DFT results

TiGeTe$_4$ [P2$_1$2$_1$2] by HSE12+SOC (remark: doubtful: the cell and its end members may not have kept one structure) → E$_{mix}$ (ref. GeTe$_2$ and TiTe$_2$, both Pbcn) 50.42 meV per atom